1. chalcopyrite lithium aluminum telluride: r²SCAN+rVV10 density 4.05 g/cm³, energy above competing phases -56 meV/atom, cohesive energy 3.42 eV/atom
2. Al2C in I41/amd: DFT-r2SCAN density 3.02 g/cm³, energy above competing phases 303 meV/atom, cohesive energy 4.80 eV/atom, states at Fermi level 0.02 per eV per atom
3. CoInIrS4 in #11: r²SCAN+rVV10 density 5.82 g/cm³, energy above competing phases 44 meV/atom, cohesive energy 4.50 eV/atom
4. LiBe4P3 in R-3m: DFT-r2SCAN density 2.12 g/cm³, energy above competing phases 15 meV/atom, cohesive energy 3.81 eV/atom
5. MgSi3 in P-3: DFT-r2SCAN density 2.28 g/cm³, energy above competing phases 205 meV/atom, cohesive energy 3.80 eV/atom, states at Fermi level 0.19 per eV per atom
6. CaNi3Se4 in #187: DFT-r2SCAN density 6.02 g/cm³, energy above competing phases 61 meV/atom, cohesive energy 4.05 eV/atom, states at Fermi level 0.04 per eV per atom
7. PtInSi2 in #10: DFT-r2SCAN density 7.79 g/cm³, energy above competing phases 94 meV/atom, cohesive energy 4.66 eV/atom, states at Fermi level 0.26 per eV per atom
8. Ti2Mo3Al5 in C2/m: DFT-r2SCAN density 5.61 g/cm³, cohesive energy 4.76 eV/atom, states at Fermi level 0.426 per eV per atom
9. Ca4Ga5Sb10 in #26, spin-paired calculation: DFT-r2SCAN density 5.10 g/cm³, cohesive energy 3.04 eV/atom, states at Fermi level 0.148 per eV per atom
10. Cs3AgI2 in #164: DFT-r2SCAN density 4.40 g/cm³, energy above competing phases 50 meV/atom, cohesive energy 2.38 eV/atom
11. Y9Sb7O24 in Cmm2: DFT-r2SCAN density 5.48 g/cm³, energy above competing phases 45 meV/atom, cohesive energy 5.90 eV/atom
12. Ni2MnGeO6 in #2: r²SCAN+U density 5.51 g/cm³, energy above competing phases 68 meV/atom
13. Cu2Au2TiO4 in P21: r²SCAN+U density 9.52 g/cm³, energy above competing phases 95 meV/atom, states at Fermi level 0.10 per eV per atom
14. YMnO2(BO3) in P3c1: r²SCAN+U density 4.47 g/cm³, energy above competing phases 57 meV/atom
15. MgNiAl5 in #59: DFT-r2SCAN density 3.21 g/cm³, energy above competing phases 72 meV/atom, cohesive energy 3.64 eV/atom, states at Fermi level 0.37 per eV per atom
16. zinc aluminum selenide in #63: DFT-r2SCAN density 5.16 g/cm³, energy above competing phases 278 meV/atom, cohesive energy 3.39 eV/atom [measured: ZnAl2Se4 (chalcopyrite type, I-4): density = 4.37 g/cm³]
17. metaboric acid in #9: r²SCAN+rVV10 density 2.70 g/cm³, cohesive energy 5.57 eV/atom [measured: HBO2 (phase not stated): density = 2.486 g/cm³]
18. NaScGaZr2N5 in #160: DFT-r2SCAN density 5.22 g/cm³, energy above competing phases 48 meV/atom, cohesive energy 5.80 eV/atom
19. InAlNbTe5 in #2: r²SCAN+rVV10 density 5.57 g/cm³, energy above competing phases 28 meV/atom, cohesive energy 3.68 eV/atom, states at Fermi level 0.12 per eV per atom
20. CrB2 in I41/amd: DFT-r2SCAN density 5.24 g/cm³, energy above competing phases 6 meV/atom, cohesive energy 5.63 eV/atom, states at Fermi level 0.39 per eV per atom [measured: CrB2 (AlB2 type, P6/mmm): density = 5.16 g/cm³ (X-ray)]
21. BaMg3O4 in #11: DFT-r2SCAN density 4.43 g/cm³, energy above competing phases 64 meV/atom, cohesive energy 5.17 eV/atom
22. VOSe in #12: r²SCAN+rVV10 density 4.98 g/cm³, energy above competing phases 75 meV/atom, cohesive energy 5.21 eV/atom, states at Fermi level 0.12 per eV per atom
23. Zr2CI2 in #166: rev-vdW-DF2 density 6.51 g/cm³, energy above competing phases -9 meV/atom, states at Fermi level 0.17 per eV per atom
24. zinc molybdate in #82: DFT-r2SCAN density 2.55 g/cm³, cohesive energy 5.02 eV/atom [measured: ZnMoO4 (P-1): density = 4.34 g/cm³]